Simulation summary

Task: estimate the transition-state theory on HSE06-D3(BJ)//r²SCAN+rVV10 result for bis(ethylcyclopentadienyl)ruthenium adsorbed on a full inhibitor layer of acetic acid (bound by AcOH + OH* → C2H3O2* + H2O; 6.7 per nm²) on amorphous HfO2 with 6.7 OH per nm² (1.19 nm² cell) (remark: not checked against measurements; one patch of a glass that a learned potential made; with estimated vibrations).
Answer: kB T² d ln k_des/dT for molecular desorption at 250 °C 0.66 eV, lg(k_des/s⁻¹), molecular desorption, T = 150 °C 10.4, lg(k_des/s⁻¹), molecular desorption, T = 250 °C 11.9 and lg(k_des/s⁻¹), molecular desorption, T = 350 °C 12.9

Q: What does transition-state theory on rev-vdW-DF2//r²SCAN+rVV10 give for (tert-butylimido)tris(dimethylamido)tantalum adsorbed on a full inhibitor layer of (dimethylamino)trimethylsilane (bound by SiMe3(NMe2) + H* → SiC3H9* + C2H7N; 0.7 per nm²) on methylated amorphous SiO2 (a model of SiOCH), with 2.8 Si-CH3 and 1.4 OH per nm² (1.45 nm² cell) (remark: not checked against measurements; one patch of a glass that a learned potential made; the slab may have a lower form; with estimated vibrations)?
A: The kB T² d ln k_des/dT for molecular desorption at 250 °C is 0.74 eV, the lg(k_des/s⁻¹), molecular desorption, T = 150 °C is 10.9 and the lg(k_des/s⁻¹), molecular desorption, T = 250 °C is 12.6.

Q: What does transition-state theory on HSE06-D3(BJ)//r²SCAN+rVV10 give for Mo(CO)6 adsorbed on a full inhibitor layer of HCOOH (bound by HCOOH + OH* → CHO2* + H2O; 4.5 per nm²) on amorphous Al2O3 film surface with an areal OH density of 7.2/nm² (1.11 nm² periodic slab model) (remark: not checked against measurements; one patch of a glass that a learned potential made; the slab has a lower form; with estimated vibrations)?
A: The kB T² d ln k_des/dT for molecular desorption at 250 °C is 0.54 eV, the lg(k_des/s⁻¹), molecular desorption, T = 150 °C is 10.0, the lg(k_des/s⁻¹), molecular desorption, T = 250 °C is 11.3 and the lg(k_des/s⁻¹), molecular desorption, T = 350 °C is 12.1.

Task: estimate the transition-state theory on ωB97M-V//r²SCAN+rVV10 result for trimethylamine adsorbed on a-Si3N4 with an areal density of 4.3 per nm² for NH2 and 4.3 per nm² for NH (1.16 nm² periodic slab model) (remark: not checked against measurements; one patch of a glass that a learned potential made; the slab has a lower form).
Answer: kB T² d ln k_des/dT for molecular desorption at 250 °C 0.48 eV, lg(k_des/s⁻¹), molecular desorption, T = 150 °C 10.0, lg(k_des/s⁻¹), molecular desorption, T = 250 °C 11.1, lg(k_des/s⁻¹), molecular desorption, T = 350 °C 11.9 and lg(k_des/s⁻¹), molecular desorption, T = 450 °C 12.4

Q: What does transition-state theory on r²SCAN+rVV10 give for MoCl5 adsorbed on a full inhibitor layer of acetylacetone (enol) (bound by Hacac → C5H7O2* + ½ H2; 2.5 per nm²), less one molecule per cell, on clean Ru(0001) surface (1.57 nm² periodic slab model) (remark: not checked against measurements; with estimated vibrations)?
A: The kB T² d ln k_des/dT for molecular desorption at 400 °C is 3.55 eV, the log10 A (s⁻¹), molecular desorption, 400 °C is 18.6, the lg(k_des/s⁻¹), molecular desorption, T = 250 °C is -15.6, the lg(k_des/s⁻¹), molecular desorption, T = 400 °C is -8.0 and the lg(k_des/s⁻¹), molecular desorption, T = 550 °C is -3.2.

Task: estimate the transition-state theory on r²SCAN+rVV10 result for bis(cyclopentadienyl)dimethylhafnium adsorbed on a full inhibitor layer of trimethoxy(propyl)silane (bound by Si(nPr)(OMe)3 → SiC5H13O2* + CH2O* + ½ H2; 2.0 per nm²) on bare W(110) (1.48 nm² cell) (remark: not checked against measurements; with estimated vibrations).
Answer: kB T² d ln k_des/dT for molecular desorption at 250 °C 0.70 eV, log10 A (s⁻¹), molecular desorption, 250 °C 17.8, lg(k_des/s⁻¹), molecular desorption, T = 150 °C 9.5, lg(k_des/s⁻¹), molecular desorption, T = 250 °C 11.1 and lg(k_des/s⁻¹), molecular desorption, T = 350 °C 12.1

Task: estimate the transition-state theory on optB88-vdW//r²SCAN+rVV10 result for MoOF4 adsorbed on a full inhibitor layer of aniline (bound by aniline → C6H6N* + ½ H2; 4.5 per nm²), less one molecule per cell, on bare (100) face of TiN (1.78 nm² periodic slab model) (remark: not checked against measurements; with estimated vibrations).
Answer: kB T² d ln k_des/dT for molecular desorption at 400 °C 3.11 eV, lg(k_des/s⁻¹), molecular desorption, T = 250 °C -11.6, lg(k_des/s⁻¹), molecular desorption, T = 400 °C -4.9 and lg(k_des/s⁻¹), molecular desorption, T = 550 °C -0.7